{"formula": "Mg8S6TeSe", "sg": "I-42m, tetragonal", "xc": "WC", "theoretical electronic band gap [eV]": 2.15}
{"formula": "MgTiAuAg", "sg": "F-43m", "xc": "PBEsol", "DOS within ~0.2 eV of EF [states/eV per atom]": 0.590, "mean carrier speed at the Fermi energy [10⁵ m/s]": 3.665, "VRH shear modulus G [GPa]": 42.72, "VRH Young's modulus [GPa]": 114.4, "elastic constant C11 [GPa]": 141.4, "elastic constant C12 [GPa]": 106.5}
{"formula": "Ga7As2Sb5", "sg": "I-4m2, tetragonal", "case": "Sn_{Sb} center (site 3 of 3), 1 in every 10 substituted", "xc": "HSE06", "theoretical width of the largest electronic gap close to EF [eV]": 0.365, "theoretical energy separation between the highest filled and lowest empty states [eV]": 0.000}
{"formula": "MgAg2SnTe4", "sg": "I-4, tetragonal", "case": "Cu_{Ag} center (site 2 of 2), 1 in every 8 substituted", "xc": "r2SCAN", "a-axis length [angstrom]": 6.468, "c-axis length [angstrom]": 12.70, "average of the 4 shortest interatomic distances from the doping site [angstrom]": 2.646, "relative change in mean atomic volume [%]": -1.437}
{"formula": "Ti5In", "sg": "P-62m, hexagonal", "xc": "BEEF-vdW", "remark": "doubtful: it includes the strain energy of another functional's geometry", "ΔEf [eV/atom]": -0.03}
{"formula": "Hf3ZrN3", "sg": "R3m", "case": "(11-20) surface, 4.8 Å film", "xc": "SevenNet-0 (machine-learned potential)", "γ_surf [J m⁻²]": 1.80}
{"formula": "NiAu5Cu6", "sg": "Cmmm, orthorhombic", "case": "neutral V_{Au} center (site 3 of 3), 36-atom host supercell", "xc": "optB88-vdW", "DOS within ~0.4 eV of EF [states/eV per atom]": 0.358}
{"formula": "Hf6ZrTi2", "sg": "P6/mmm, hexagonal", "xc": "MACE-MPA-0 (machine-learned potential)", "remark": "without LO-TO splitting", "ω_max(Γ) [cm-1]": 182}
{"formula": "MgTi3C", "sg": "Pm-3m, cubic", "xc": "r2SCAN", "DOS within ~0.4 eV of EF [states/eV per atom]": 0.573}
{"formula": "Mn12SiGe3", "sg": "Pm-3m", "xc": "PBEsol", "remark": "doubtful", "alloy formation enthalpy from the Fm-3m parent compounds Mn3Ge and Mn3Si [meV/atom]": 1.743, "ν (Hill average)": 0.311, "vL (polycrystal) [km s⁻¹]": 6.446, "shear sound speed (polycrystalline) [km s⁻¹]": 3.374, "Debye temperature from elastic wave velocities [K]": 501.5}
{"formula": "NbV2W3Mo6", "sg": "Cmmm", "xc": "PET-OMAD-S (machine-learned potential)", "VRH shear modulus G [GPa]": 85.30, "VRH Young's modulus [GPa]": 229.0, "ν (Hill average)": 0.343, "vL (polycrystal) [km s⁻¹]": 5.444, "shear sound speed (polycrystalline) [km s⁻¹]": 2.664, "Debye temperature from elastic wave velocities [K]": 359.4}
{"formula": "Mg9LaY2", "sg": "R-3m", "case": "Ba substituting for La, 1 in 4", "xc": "r2SCAN+SOC", "remark": "doubtful: it includes the strain energy of another functional's geometry", "substitution energy E_sub [eV]": 0.20}
{"formula": "YCoF5", "sg": "C2/c", "case": "neutral Co-on-Y antisite, 28-atom cell, from the pure elements", "xc": "HSE06", "remark": "doubtful: it includes the strain energy of another functional's geometry", "defect formation energy [eV]": 9.08}
{"formula": "TaW6", "sg": "R-3, rhombohedral", "xc": "r2SCAN+D3(BJ)", "remark": "doubtful: it includes the strain energy of another functional's geometry", "ΔEf [eV/atom]": -0.05}
{"formula": "Rb2MnCu2Te4", "sg": "C2/m", "xc": "HSE06", "net magnetization [Bohr magnetons per atom]": 0.39}
{"formula": "Ti3SiO8", "sg": "Pm, monoclinic", "case": "Bi_{Ti} center (site 3 of 3), 1 in every 6 substituted", "xc": "PBEsol", "substitution energy E_sub [eV]": 7.79}